## 2H-MoS₂, K-for-Mo substitution (K_Mo), growth conditions chosen to minimise the dopant's formation energy, chemical potentials of -2.29 eV (K) and -2.79 eV (Mo) referenced to the elements
r2SCAN+rVV10 with HSE06 band edges results
remark: not converged with the cell's size; a lower state may be missing; not checked against measurements
formation energy in the -2 charge state with the Fermi level at the valence band maximum: 7.95 eV
formation energy (E_F = E_g/2): 6.47 eV

## gaseous ZnEt(OMe2), name: (dimethyl ether)(ethyl)zinc
ωB97M-V//ωB97X-D3(BJ) results
remark: not checked against measurements
adiabatic electron affinity (optimised anion fragmented but still loosely held together): 0.79 eV

## cleavage of the Ge–Ge bond in GeF₃-GeH₃ (Ge cluster model) by F⁻ in aqueous solution, explicit solvation by 3 further H2O, 1 mol dm⁻³ etchant, by an associative mechanism
ωB97M-V/SMD//B3LYP-D4 results
remark: this method missed its lab check; in ωB97M-V/SMD it lies below a neighboring minimum, so is no barrier from that side
relative Gibbs energy of TS4 (2 H transfers, 25 °C, separated reactants taken as zero): 121.3 kJ/mol

## Cu atom occupying an Ta site in amorphous Ni₅₀Ta₅₀, site average
RPBE on r2SCAN geometries results
remark: not checked against measurements; a learned potential made the glass; only 2 sites gave a value; sites were chosen for an easy hop of the host's atom
attractive interaction energy with a neighbouring Ta vacancy (negative if repulsive): -0.25 eV
barrier to jump into a neighbouring Ta vacancy: 0.32 eV

## otherwise H-terminated Ge(001)-2×1, loss peak (mostly the symmetric Ge-H stretch of GeH3 bonded to Ge) in the infrared difference spectrum (after less before, reacting groups only, field normal to the surface, 20 cm-1 line width) of the step GeH3* → GeH* + H2(g) (at the two atoms of one dimer (Ge-GeH3 and Ge-H)), A_cell = 2.6 nm²
r2SCAN+rVV10 results
remark: the product may have lower forms
harmonic vibrational wavenumber ν̃: 2119 cm^-1

## w-AlN, aluminum–nitrogen divacancy (V_Al–V_N), charge +1, spin 1/2, about C1 symmetry, nucleus: Al with 4 N at 1.87 to 1.90 Å, 1.87 Å from the atom with the most spin
DD-PBE0 on HSE06 geometries results
e²qQ/h of ²⁷Al: 3.87 MHz
Voronoi spin population of the atom: -0.001 electrons

## clean TiN(100) surface, reaction Ru(EtCp)2 → C14H17Ru* + H* (by C-H scission, on the surface's metal atoms; Ru(EtCp)2 = bis(ethylcyclopentadienyl)ruthenium) at a full inhibitor layer of isopropanol (bound by iPrOH → C3H7O* + ½ H2; 5.0 per nm²), less one molecule per cell,, 1.78 nm² periodic slab, gas held at 10 Pa
transition-state theory on optB88-vdW//r2SCAN+rVV10 results
remark: not checked against measurements; with estimated vibrations
Arrhenius activation energy for reaction from the adsorbed state (250 °C): 2.07 eV
log10 of the surface reaction rate constant relative to the adsorbed state, k in s⁻¹, T = 250 °C: -6.4
decadic logarithm of the reverse reaction rate constant, k in s⁻¹, at 250 °C: 4.3
log10 of the reactive sticking probability at 250 °C: -16.3

## gaseous Al(C2H5)2(CH3), 10 Pa in 100 Pa of N2
unimolecular rate theory on ωB97M-V//PBE0-D3(BJ) results
remark: this method missed its lab check on main-group rates
log10(k_tot/s⁻¹) for one-step unimolecular decomposition at 100 °C: -5.9
log10(k_tot/s⁻¹) for one-step unimolecular decomposition at 200 °C: -1.9
log10(k_tot/s⁻¹) for one-step unimolecular decomposition at 300 °C: 0.6
log10(k_tot/s⁻¹) for one-step unimolecular decomposition at 400 °C: 2.5
T at which k_uni,tot = 0.01 s⁻¹ (one-step decomposition): 200 °C

## clean (110) surface of tungsten, reaction triazole → C2H3N3* (with its ring open; triazole = 1,2,4-triazole), 1.13 nm² periodic slab, gas held at 10 Pa
transition-state theory on optB88-vdW//r2SCAN+rVV10 results
remark: r2SCAN+rVV10 missed its lab check on sticking probabilities; with estimated vibrations
log10 of the surface reaction rate constant relative to the adsorbed state, k in s⁻¹, T = 250 °C: 12.7

## gaseous WCl2Br⁻, quintet, anion of: bromodichlorotungsten
ωB97X-D3(BJ) results
harmonic vibrational frequency of mode 1 of 6 (ascending order): 51 cm^-1
harmonic vibrational frequency of mode 2 of 6 (ascending order): 71 cm^-1
harmonic vibrational frequency of mode 3 of 6 (ascending order): 97 cm^-1
harmonic vibrational frequency of mode 4 of 6 (ascending order): 224 cm^-1
harmonic vibrational frequency of mode 5 of 6 (ascending order): 319 cm^-1
harmonic vibrational frequency of mode 6 of 6 (ascending order): 329 cm^-1

## Si0.5Ge0.5(100)-(2×1), with one H on each dimer atom, etch step (*Si)SiF3 + HF(g) + H2O(g) → *SiH + H2O(g) + SiF4(g) (HF breaking the last Si-Si back bond, with H2O as the proton's relay; once the site has reacted with 2 HF), at the Si that starts bonded to F at 1.58, F at 1.59, F at 1.59 and Si at 2.33 Å, whose 2.33 Å bond breaks, 1.22 nm² cell
r2SCAN+rVV10 results
remark: may include the relief of strain in an etched pit; one random arrangement of the alloy
final-state length of the newly formed Si–H bond: 1.48 Å

## a-BN with sp² hybridization, one N2 molecule, lowest-energy site in one cell, centered 2.8 Å from the nearest atom of the pristine glass, shortest contact N–B 2.72 Å
PBE0-D3(BJ) on r2SCAN+rVV10 geometries results
remark: not checked against measurements; the glass is a bond-switching model; for the intact gas, which may also react with the glass
E_sol (vs. free gas, < 0 if bound): -0.07 eV

## Al₂O₃/Al₀.₂₅Ga₀.₇₅N(0001), Al atom (bonded to 3 O at 1.77 to 1.81 Å and 1 N at 1.89 Å; 1.0 Å into the amorphous Al2O3 from the interface at the N face (000-1) of Al0.25Ga0.75N) in a stack
r2SCAN ΔSCF on HSE06 geometries results
remark: atoms' shifts narrowly missed their lab check; one small model of the interface; the glass has partly ordered; the frozen core made Al's shifts 12% off in test molecules; includes this model's interface dipole
Al 2p BE shift (reference: mean peak position inside the Al₀.₂₅Ga₀.₇₅N): 1.01 eV

## free-standing (0001) film of 8 cation layers cut from layered hexagonal (P63/mmc) ZnO, pristine surface, indexed using lattice parameters 3.4, 3.4 and 4.4 Å
r2SCAN+rVV10 results
remark: the same calculation in HSE06 missed its lab check; the k-mesh can miss a band edge
ionisation energy I from bulk E_v (mean of top and bottom faces): 5.70 eV

## the gas-phase reaction [InCl2(OEt)]2 → 2 InCl2(OEt)
a collision-limit estimate on ωB97M-V//PBE0-D3(BJ) results
remark: not checked against measurements
upper bound on log10(k∞/s⁻¹) at 200 °C: -6.7
upper bound on log10(k∞/s⁻¹) at 300 °C: -1.9
upper bound on log10(k∞/s⁻¹) at 400 °C: 1.4

## gaseous RhOCl⁻, quartet, anion of: chlorooxorhodium
ωB97X-D3(BJ) results
Rh Hirshfeld charge: 0.07 e
O Hirshfeld charge: -0.53 e
Cl Hirshfeld charge: -0.54 e
Hirshfeld spin density on Rh: 2.10
Hirshfeld spin density on O: 0.79
Hirshfeld spin density on Cl: 0.10

## amorphous SiO₂ with a free OH density of 1.4 nm⁻², etch step (*O)SiF3 + HF(g) + H2O(g) → *OH + H2O(g) + SiF4(g) (HF breaking the last Si-O back bond, with H2O as the proton's relay; once the site has reacted with 2 HF), at the silicon atom originally bound to fluorine at 1.56, 1.57 and 1.58 Å and to oxygen at 1.59 Å, with the 1.59 Å bond being cleaved, 1.45 nm² slab model
r2SCAN+rVV10 results
remark: one patch of a glass that a learned potential made; one site of one small amorphous model; the saddle covers only a later part of the step; the surface is metastable, as it has a lower form
ΔZPE (separated reactants → TS): 0.15 eV

## pristine molybdenum (110) substrate, Cl atom (bonded to 3 Mo of the surface; one of 4 alike) of reacted MoCl5 (split into ClMo (on Mo) and 4 × Cl (on Mo)), surface coverage 0.89 nm⁻²
r2SCAN+rVV10 results
remark: other products may be lower
smallest r(Cl–Mo) to a substrate atom: 2.47 Å
max. Cl-Mo bond length (adsorbate-substrate): 2.59 Å
Δz above the uppermost heavy atom of the adsorbate-free surface: 2.0 Å

## gas-phase dissociative electron attachment e⁻ + InMe(NMe2)2 → InMe(NMe2) + NMe2⁻
r2SCAN-D4//ωB97X-D3(BJ) results
remark: not checked against measurements
thermodynamic energy threshold E_thr at 0 K: 1.76 eV

## gaseous RhMe3, name: trimethylrhodium
ωB97M-V//ωB97X-D3(BJ) results
ground state multiplicity M: 1

## NiSi₂ [Fm3̄m], freestanding 4.97 nm thick membrane with (111) surface orientation, made, atomic layers: 48, termination: Si on Ni (both surfaces), as-cut outer layer spacing: 0.78 Å
PBEsol on rescaled r2SCAN geometries results
remark: this method missed its lab check on elements' work functions
work function Φ: 4.59 eV

## substitutional In on the Ga site in freestanding GaS monolayer
r2SCAN+rVV10 results
remark: the carrier is lower when delocalised; such values missed their lab check
(0/−) CTL above the VBM: 3.19 eV
(0/−) CTL below the CBM: -0.38 eV
(0/-1) charge transition level relative to the vacuum level: -3.30 eV

## Si(001)–SiO₂ interface model 3, Si atom (bonded to 3 Si at 2.38 to 2.40 Å; 0.0 Å from the defect's centre; 0.6 Å into the Si from the interface) at a Si dangling bond (backed by three Si) (charge -1; 0.6 Å into the Si from the interface) in a stack
r2SCAN ΔSCF on HSE06 geometries results
remark: atoms' shifts narrowly missed their lab check; one small model of the interface; the frozen core made Si's shifts 12% too large in test molecules
Si 2p core-level shift relative to the mean binding energy inside defect-free Si: -1.38 eV

## α-quartz GeO₂ [P3₁21], Zn interstitial (Znᵢ)
HSE results
remark: a further charge may be stable; a lower state may be missing; this method missed its lab check
most positive thermodynamically stable charge state: 2 e
lowest stable net charge: 0.00 e